{"formula": "antiperovskite Ti₃InC", "xc": "DFT (r2SCAN)", "interband imaginary permittivity ε″ at 0.5 eV": 25, "interband imaginary permittivity ε″ at 0.75 eV": 26, "interband imaginary permittivity ε″ at 1 eV": 20, "interband imaginary permittivity ε″ at 1.25 eV": 18, "interband imaginary permittivity ε″ at 1.5 eV": 15, "interband imaginary permittivity ε″ at 2 eV": 17}
{"formula": "CaMgIr2Ga2", "sg": "P-3m1", "xc": "DFT (r2SCAN)", "interband imaginary permittivity ε″ at 0.5 eV": 31, "interband imaginary permittivity ε″ at 0.75 eV": 26, "interband imaginary permittivity ε″ at 1 eV": 25, "interband imaginary permittivity ε″ at 1.25 eV": 24, "interband imaginary permittivity ε″ at 1.5 eV": 29, "interband imaginary permittivity ε″ at 2 eV": 15}
{"formula": "SrRu₄Ge₆", "sg": "I-42m", "xc": "DFT (r2SCAN)", "interband imaginary permittivity ε″ at 0.5 eV": 63, "interband imaginary permittivity ε″ at 0.75 eV": 25, "interband imaginary permittivity ε″ at 1 eV": 13, "interband imaginary permittivity ε″ at 1.25 eV": 15, "interband imaginary permittivity ε″ at 1.5 eV": 16, "interband imaginary permittivity ε″ at 2 eV": 13}
{"formula": "Mg₆Rh₅Cu", "sg": "Immm", "xc": "DFT (r2SCAN)", "interband imaginary permittivity ε″ at 0.5 eV": 72, "interband imaginary permittivity ε″ at 0.75 eV": 31, "interband imaginary permittivity ε″ at 1 eV": 21, "interband imaginary permittivity ε″ at 1.25 eV": 20, "interband imaginary permittivity ε″ at 1.5 eV": 21, "interband imaginary permittivity ε″ at 2 eV": 17}
{"formula": "NdCu₄P₂", "sg": "Pnnm", "xc": "DFT (r2SCAN)", "interband imaginary permittivity ε″ at 0.5 eV": 35, "interband imaginary permittivity ε″ at 0.75 eV": 37, "interband imaginary permittivity ε″ at 1 eV": 30, "interband imaginary permittivity ε″ at 1.25 eV": 23, "interband imaginary permittivity ε″ at 1.5 eV": 21, "interband imaginary permittivity ε″ at 2 eV": 19}
{"formula": "Y₄SnSe₂S", "sg": "Imma", "xc": "r2SCAN+rVV10", "interband imaginary permittivity ε″ at 3 eV": 7.9, "interband imaginary permittivity ε″ at 5 eV": 6.8}
{"formula": "TiFe4Pt", "sg": "F-43m", "xc": "DFT (r2SCAN)", "interband imaginary permittivity ε″ at 3 eV": 16, "interband imaginary permittivity ε″ at 5 eV": 7.8}
{"formula": "Mn5Rh3", "sg": "Cmmm", "xc": "DFT (r2SCAN)", "interband imaginary permittivity ε″ at 0.5 eV": 55, "interband imaginary permittivity ε″ at 0.75 eV": 38, "interband imaginary permittivity ε″ at 1 eV": 30, "interband imaginary permittivity ε″ at 1.25 eV": 33, "interband imaginary permittivity ε″ at 1.5 eV": 36, "interband imaginary permittivity ε″ at 2 eV": 32}
{"formula": "Ag₃Zn₇Al₂", "sg": "P2/m", "xc": "DFT (r2SCAN)", "interband imaginary permittivity ε″ at 3 eV": 9.7, "interband imaginary permittivity ε″ at 5 eV": 2.4}
{"formula": "Sc5AuAl4", "sg": "P4/mmm", "xc": "DFT (r2SCAN)", "interband imaginary permittivity ε″ at 3 eV": 12, "interband imaginary permittivity ε″ at 5 eV": 6.4}
{"formula": "Zr₂AuAl", "sg": "P4/mmm", "xc": "DFT (r2SCAN)", "interband imaginary permittivity ε″ at 3 eV": 14, "interband imaginary permittivity ε″ at 5 eV": 8.8}
{"formula": "Ir₂HfGa", "sg": "I4/mmm", "xc": "DFT (r2SCAN)", "interband imaginary permittivity ε″ at 3 eV": 22, "interband imaginary permittivity ε″ at 5 eV": 13}
{"formula": "MgZr₄Pd₅", "sg": "P4/mmm", "xc": "DFT (r2SCAN)", "interband imaginary permittivity ε″ at 3 eV": 6.1, "interband imaginary permittivity ε″ at 5 eV": 11}
{"formula": "TaV₂Ga₂", "sg": "P4/mbm", "xc": "DFT (r2SCAN)", "interband imaginary permittivity ε″ at 0.5 eV": 45, "interband imaginary permittivity ε″ at 0.75 eV": 40, "interband imaginary permittivity ε″ at 1 eV": 34, "interband imaginary permittivity ε″ at 1.25 eV": 28, "interband imaginary permittivity ε″ at 1.5 eV": 26, "interband imaginary permittivity ε″ at 2 eV": 22}
{"formula": "BaPdZn₃", "sg": "Pm-3m", "xc": "DFT (r2SCAN)", "interband imaginary permittivity ε″ at 3 eV": 9.8, "interband imaginary permittivity ε″ at 5 eV": 5.1}
{"formula": "MgRh₅", "sg": "Cmmm", "xc": "DFT (r2SCAN)", "interband imaginary permittivity ε″ at 0.5 eV": 171, "interband imaginary permittivity ε″ at 0.75 eV": 122, "interband imaginary permittivity ε″ at 1 eV": 86, "interband imaginary permittivity ε″ at 1.25 eV": 66, "interband imaginary permittivity ε″ at 1.5 eV": 48, "interband imaginary permittivity ε″ at 2 eV": 31}
{"formula": "Y₃Rh₅Ga₂", "sg": "P4/mbm", "xc": "DFT (r2SCAN)", "interband imaginary permittivity ε″ at 0.5 eV": 73, "interband imaginary permittivity ε″ at 0.75 eV": 39, "interband imaginary permittivity ε″ at 1 eV": 31, "interband imaginary permittivity ε″ at 1.25 eV": 25, "interband imaginary permittivity ε″ at 1.5 eV": 18, "interband imaginary permittivity ε″ at 2 eV": 16}
{"formula": "SrCuSn", "sg": "P-6m2", "xc": "DFT (r2SCAN)", "interband imaginary permittivity ε″ at 0.5 eV": 9.0, "interband imaginary permittivity ε″ at 0.75 eV": 18, "interband imaginary permittivity ε″ at 1 eV": 16, "interband imaginary permittivity ε″ at 1.25 eV": 5.3, "interband imaginary permittivity ε″ at 1.5 eV": 6.1, "interband imaginary permittivity ε″ at 2 eV": 16}
{"formula": "Au₃SnBi₃", "sg": "R-3", "xc": "r2SCAN+rVV10", "interband imaginary permittivity ε″ at 3 eV": 13, "interband imaginary permittivity ε″ at 5 eV": 4.7}
{"formula": "Ca₂Ni₅C₃", "sg": "P4/mbm", "xc": "DFT (r2SCAN)", "interband imaginary permittivity ε″ at 0.5 eV": 35, "interband imaginary permittivity ε″ at 0.75 eV": 35, "interband imaginary permittivity ε″ at 1 eV": 23, "interband imaginary permittivity ε″ at 1.25 eV": 23, "interband imaginary permittivity ε″ at 1.5 eV": 22, "interband imaginary permittivity ε″ at 2 eV": 12}
{"formula": "CaPd₄ZnSn₂", "sg": "R-3m", "xc": "DFT (r2SCAN)", "interband imaginary permittivity ε″ at 3 eV": 7.8, "interband imaginary permittivity ε″ at 5 eV": 5.6}
{"formula": "Ti₂CrCo", "sg": "P4/mmm", "xc": "DFT (r2SCAN)", "interband imaginary permittivity ε″ at 0.5 eV": 36, "interband imaginary permittivity ε″ at 0.75 eV": 30, "interband imaginary permittivity ε″ at 1 eV": 23, "interband imaginary permittivity ε″ at 1.25 eV": 25, "interband imaginary permittivity ε″ at 1.5 eV": 26, "interband imaginary permittivity ε″ at 2 eV": 23}
{"formula": "Sr₃Pd₇Sb₂", "sg": "P2/m", "xc": "DFT (r2SCAN)", "interband imaginary permittivity ε″ at 3 eV": 8.9, "interband imaginary permittivity ε″ at 5 eV": 4.2}
{"formula": "La₈MgAl₇O₂₄", "sg": "Pm-3m", "xc": "DFT (r2SCAN)", "interband imaginary permittivity ε″ at 0.5 eV": 0.60, "interband imaginary permittivity ε″ at 0.75 eV": 0.21, "interband imaginary permittivity ε″ at 1 eV": 0.42, "interband imaginary permittivity ε″ at 1.25 eV": 0.27, "interband imaginary permittivity ε″ at 1.5 eV": 0.20, "interband imaginary permittivity ε″ at 2 eV": 0.01}